Crystal	Symmetry	Case	Theory	Result
Au2MgMn3Te12(010) surface	No. 4	slab: large	RPBE	hydrogen adsorption energy calculated with the RPBE functional 0.62 eV; energy of adsorption of CO (GGA-RPBE) -0.52 eV; ΔE_H* − ΔE_CO* from RPBE 1.13 eV
BeCo3Ge3Ni2(0001) surface	No. 194	-	RPBE	hydrogen adsorption energy calculated with the RPBE functional -0.20 eV; sulfur adsorption energy calculated with the RPBE functional -1.04 eV; difference in energy of adsorption (H minus S) at the GGA-RPBE level 0.85 eV